Simulation summary

CaAg2SiSe4 (I222), (100) surface, 3.5 Å film | r²SCAN+D3(BJ) | IP 5.96 eV
tetragonal antiperovskite Li2HOCl, freestanding sheet, N = 2 layers | r²SCAN+rVV10 (remark: doubtful) | IP 8.94 eV
CdSe (Pmmn), (100) surface plane, slab thickness = 6.5 Å | PBEsol | IP 5.78 eV [expt.: CdSe (phase not stated): ionisation energy 6.62 eV (photothreshold)]
Rb2AgCoCl6 (P-3m1), (10-10) surface plane, slab thickness = 11.8 Å | N12-SX | IP 5.77 eV